First-principles data

Q: What does r2SCAN+rVV10 give for the band of the Si-O stretch of OH bonded to Si (mixed with the bend of OH bonded to Si; motion of the slab's own bonds; the higher in wavenumber of 2 such; 2 modes per cell) at the reacting site before the step O-H* + (O)2MoCl3* → (O)3MoCl2* + HCl (earlier: MoCl5 binds at O-H and loses Cl as HCl, then the grafted group loses Cl as HCl to another O-H) on amorphous SiO2 with 4.1 OH per nm² (1.5 nm² cell) (remark: such values missed their lab check in r2SCAN+rVV10; one small patch, and a learned potential made the glass; noisy force constants)?
A: The intensity-weighted ⟨ν̃_harm⟩ is 930 cm⁻¹ and the harmonic frequency ω of the deuterated analog (D for H) is 926 cm⁻¹.